| Crystal | Symmetry | System | Method | Remark | Result |
|---|---|---|---|---|---|
| monoclinic HfO$_{2}$ | P2$_{1}$/c | $\mathrm{H_{i}}$–$\mathrm{In_{Hf}}$ pair, charge -1, spin 1/2, about C1 symmetry, nucleus: O with 4 Hf at 2.12 to 2.28 Å, 2.14 Å from the atom with the most spin | r2SCAN on HSE06 geometries | this charge is never the stable one; in a test radical the isotropic part was over 25% off the all-electron value | isotropic hyperfine parameter a for ¹⁷O -8.26 MHz; anisotropic part b of the ¹⁷O hyperfine interaction (A∥ = a$_{iso}$ + 2b) -6.79 MHz |
| ordered Hf$_{0.5}$Zr$_{0.5}$O$_{2}$ | Pc | $\mathrm{Si_{Hf}}$–$\mathrm{C_{O}}$ pair, polar orthorhombic phase, Hf and Zr in alternate (001) planes, charge -1, spin 1/2, on the O site with 2 Hf and 2 Zr at a mean 2.19 Å, about C1 symmetry, nucleus: O with 2 Hf at 2.07 to 2.12 Å and 1 Zr at 2.14 Å, 4.39 Å from the atom with the most spin | DFT-HSE06 | this charge is never the stable one | isotropic hyperfine parameter a for ¹⁷O -8.85 MHz; anisotropic part b of the ¹⁷O hyperfine interaction (A∥ = a$_{iso}$ + 2b) -2.25 MHz; electric quadrupole interaction constant eQV_zz/h of O-17 1.71 MHz; asymmetry parameter η 0.45; net spin within the atom's Voronoi cell 0.013 electrons; PAW-sphere s spin population of the atom 0.001 electrons |
| rutile TiO$_{2}$ | P4$_{2}$/mnm | point defect $\mathrm{Ag_{Ti}}$, charge 0, spin 1/2, about D2h symmetry, nucleus: O with 2 Ti at 1.92 to 2.01 Å and 1 Ag at 2.01 Å, 2.01 Å from the atom with the most spin, mean of 4 alike | PBEsol on HSE06 geometries | this charge is never the stable one | isotropic hyperfine parameter a for ¹⁷O -10.1 MHz; anisotropic part b of the ¹⁷O hyperfine interaction (A∥ = a$_{iso}$ + 2b) -5.97 MHz; electric quadrupole interaction constant eQV_zz/h of O-17 -7.76 MHz; net spin within the atom's Voronoi cell 0.036 electrons |
| zircon-type HfSiO$_{4}$ | - | $\mathrm{Si_{Hf}}$–$\mathrm{Al_{Si}}$ pair, charge -2, spin 1/2, about C1 symmetry, nucleus: O with 2 Si at 1.65 to 1.77 Å and 1 Hf at 2.25 Å, 1.77 Å from the atom with the most spin | DFT-HSE06 | - | isotropic hyperfine parameter a for ¹⁷O -17.3 MHz; anisotropic part b of the ¹⁷O hyperfine interaction (A∥ = a$_{iso}$ + 2b) -5.87 MHz; electric quadrupole interaction constant eQV_zz/h of O-17 4.09 MHz; asymmetry parameter η 0.49; net spin within the atom's Voronoi cell 0.031 electrons; PAW-sphere s spin population of the atom 0.002 electrons |
| beta-Ga$_{2}$O$_{3}$ | - | $\mathrm{Ga_{i}}$–$\mathrm{Ca_{Ga}}$ pair, charge +1, spin 1/2, on the Ga site with 6 O at a mean 2.00 Å, about C1 symmetry, nucleus: O with 3 Ga at 1.84 to 1.94 Å, 2.91 Å from the atom with the most spin | r2SCAN on HSE06 geometries | this charge is never the stable one; in a test radical the isotropic part was over 25% off the all-electron value | isotropic hyperfine parameter a for ¹⁷O -90.4 MHz; anisotropic part b of the ¹⁷O hyperfine interaction (A∥ = a$_{iso}$ + 2b) -13.4 MHz |
| cassiterite (SnO$_{2}$) | - | point defect $\mathrm{Pd_{Sn}}$, charge +1, spin 1/2, about C2v symmetry, nucleus: O with 1 Pd at 1.95 Å and 2 Sn at 2.27 Å, with the most spin | PBEsol on HSE06 geometries | - | isotropic hyperfine parameter a for ¹⁷O -13.1 MHz; anisotropic part b of the ¹⁷O hyperfine interaction (A∥ = a$_{iso}$ + 2b) -49.6 MHz; electric quadrupole interaction constant eQV_zz/h of O-17 1.73 MHz; net spin within the atom's Voronoi cell 0.340 electrons |
| hexagonal La$_{2}$O$_{3}$ | - | $\mathrm{V_{O}}$–$\mathrm{Zr_{La}}$ pair, charge +2, spin 1/2, on the O site with 4 La at a mean 2.39 Å, about C3v symmetry, nucleus: O with 6 La at 2.63 to 2.80 Å, 2.63 Å from the atom with the most spin, mean of 3 alike | PBEsol on HSE06 geometries | - | isotropic hyperfine parameter a for ¹⁷O -2.84 MHz; anisotropic part b of the ¹⁷O hyperfine interaction (A∥ = a$_{iso}$ + 2b) -0.91 MHz; electric quadrupole interaction constant eQV_zz/h of O-17 0.45 MHz; net spin within the atom's Voronoi cell 0.032 electrons |
| α-quartz SiO2 | P3221 | C on Si's site next to interstitial K, charge 0, spin 1/2, about C1 symmetry, nucleus: O with 1 C at 1.31 Å and 1 Si at 1.62 Å, 1.31 Å from the atom with the most spin | DFT-HSE06 | - | isotropic hyperfine parameter a for ¹⁷O -73.9 MHz; anisotropic part b of the ¹⁷O hyperfine interaction (A∥ = a$_{iso}$ + 2b) -15.5 MHz; electric quadrupole interaction constant eQV_zz/h of O-17 -10.0 MHz; asymmetry parameter η 0.16; net spin within the atom's Voronoi cell 0.090 electrons; PAW-sphere s spin population of the atom 0.008 electrons |
| rutile GeO$_{2}$ | - | point defect $\mathrm{Mo_{Ge}}$, charge +1, spin 1/2, about D2h symmetry, nucleus: O with 3 Ge at 1.85 to 1.92 Å, 4.5 Å from the atom with the most spin, mean of 4 alike | DFT-HSE06 | - | isotropic hyperfine parameter a for ¹⁷O -0.59 MHz; anisotropic part b of the ¹⁷O hyperfine interaction (A∥ = a$_{iso}$ + 2b) -0.40 MHz; electric quadrupole interaction constant eQV_zz/h of O-17 7.92 MHz; asymmetry parameter η 0.11; net spin within the atom's Voronoi cell 0.002 electrons; PAW-sphere p spin population of the atom 0.001 electrons |
| tetragonal SrTiO$_{3}$ | I4/mcm | vanadium dopant on a titanium site, charge 0, spin 1/2, about C1 symmetry, nucleus: O with 1 Ti at 1.89 Å, 1 V at 2.02 Å and 2 Sr at 2.69 to 2.70 Å, 2.02 Å from the atom with the most spin | PBEsol on HSE06 geometries | some of the distortion may be the host's own | isotropic hyperfine parameter a for ¹⁷O 0.92 MHz; anisotropic part b of the ¹⁷O hyperfine interaction (A∥ = a$_{iso}$ + 2b) -0.44 MHz; electric quadrupole interaction constant eQV_zz/h of O-17 -0.97 MHz; net spin within the atom's Voronoi cell -0.008 electrons |
| m-ZrO$_{2}$ | - | $\mathrm{Y_{Zr}}$–$\mathrm{C_{O}}$ pair, charge +2, spin 1/2, on the O site with 3 Zr at a mean 2.09 Å, about C1 symmetry, nucleus: O with 1 C at 1.40 Å and 3 Zr at 2.24 to 2.57 Å, 1.4 Å from the atom with the most spin | DFT-HSE06 | - | isotropic hyperfine parameter a for ¹⁷O -8.89 MHz; anisotropic part b of the ¹⁷O hyperfine interaction (A∥ = a$_{iso}$ + 2b) -13.7 MHz; electric quadrupole interaction constant eQV_zz/h of O-17 -7.56 MHz; asymmetry parameter η 0.60; net spin within the atom's Voronoi cell 0.086 electrons; PAW-sphere s spin population of the atom 0.001 electrons |
| sapphire (Al$_{2}$O$_{3}$) | - | $\mathrm{V_{Al}}$–$\mathrm{Hf_{Al}}$ pair, charge +2, spin 2, about C1 symmetry, nucleus: O with 4 Al at 1.87 to 1.98 Å, 4.84 Å from the atom with the most spin | DD-PBE0 on HSE06 geometries | the ground state is unsure | isotropic hyperfine parameter a for ¹⁷O -7.97 MHz; anisotropic part b of the ¹⁷O hyperfine interaction (A∥ = a$_{iso}$ + 2b) -5.38 MHz; electric quadrupole interaction constant eQV_zz/h of O-17 3.01 MHz; net spin within the atom's Voronoi cell 0.120 electrons |
| MgO | Fm-3m | Al on Mg's site next to Ti on Mg's site, charge 0, spin 3/2, about C2v symmetry, nucleus: O with 6 Mg at 2.09 to 2.11 Å, 3.63 Å from the atom with the most spin, mean of 4 alike | PBEsol on HSE06 geometries | not a gapped ground state in this method | isotropic hyperfine parameter a for ¹⁷O -7.79 MHz; anisotropic part b of the ¹⁷O hyperfine interaction (A∥ = a$_{iso}$ + 2b) -0.27 MHz; electric quadrupole interaction constant eQV_zz/h of O-17 -0.37 MHz; net spin within the atom's Voronoi cell 0.008 electrons |
| wurtzite ZnO | - | point defect $\mathrm{Pt_{Zn}}$, charge -1, spin 1/2, about Cs symmetry, nucleus: O with 3 Zn at 1.95 Å and 1 Pt at 2.29 Å, 2.29 Å from the atom with the most spin | r2SCAN on HSE06 geometries | in a test radical the isotropic part was over 25% off the all-electron value | isotropic hyperfine parameter a for ¹⁷O -113 MHz; anisotropic part b of the ¹⁷O hyperfine interaction (A∥ = a$_{iso}$ + 2b) -23.6 MHz |
| zircon-type ZrSiO$_{4}$ | - | $\mathrm{V_{O}}$–$\mathrm{N_{O}}$ pair, charge 0, spin 1/2, about Cs symmetry, nucleus: O with 1 Si at 1.63 Å and 2 Zr at 2.16 to 2.24 Å, 3.54 Å from the atom with the most spin, mean of 2 alike | DFT-HSE06 | this charge is never the stable one | isotropic hyperfine parameter a for ¹⁷O -5.81 MHz; anisotropic part b of the ¹⁷O hyperfine interaction (A∥ = a$_{iso}$ + 2b) -2.47 MHz; electric quadrupole interaction constant eQV_zz/h of O-17 -2.54 MHz; asymmetry parameter η 0.77; net spin within the atom's Voronoi cell 0.029 electrons; PAW-sphere s spin population of the atom 0.001 electrons |
| h-BN | - | $\mathrm{Si_{B}}$–$\mathrm{O_{N}}$ pair, at the measured lattice, charge -1, spin 1/2, about C1 symmetry, nucleus: O with 2 B at 1.39 to 1.40 Å, part of the defect, 2.37 Å from the atom with the most spin | PBEsol on HSE06 geometries | this charge is never the stable one | isotropic hyperfine parameter a for ¹⁷O -73.4 MHz; anisotropic part b of the ¹⁷O hyperfine interaction (A∥ = a$_{iso}$ + 2b) -8.04 MHz; electric quadrupole interaction constant eQV_zz/h of O-17 -5.07 MHz; net spin within the atom's Voronoi cell 0.071 electrons |